We ran ωB97X-D3(BJ) on the gas-phase insertion SiH2Cl2 + GeH2 → GeH2ClSiH2Cl and found that its partial charge on the product's silicon atom (Hirshfeld scheme) is 0.26 e and its partial charge on the product's germanium atom (Hirshfeld scheme) is 0.25 e.